| Crystal | Case | Functional | Remark | Energy of the transition state with respect to the separated reactants [eV] | Transition-state energy relative to the adsorbed state [eV] | Energy of the adsorbed products relative to the separated reactants [eV] | Overall reaction energy, separated reactants to separated products [eV] |
|---|---|---|---|---|---|---|---|
| non-crystalline SiO2 with 4.1 surface OH groups per square nanometer | reaction O-H* + MoO2Cl2 → O-MoO2Cl* + HCl at a full inhibitor layer of butyltrihydroxysilane (bound by Si(nBu)(OH)3 + H* → SiC4H11O2* + H2O; 2.8 per nm²), less one molecule per cell,, 1.45 nm² cell | rev-vdW-DF2//r²SCAN+rVV10 | not checked against measurements; one patch of a glass that a learned potential made; the slab has a lower form | -0.34 | 0.42 | -0.78 | -0.38 |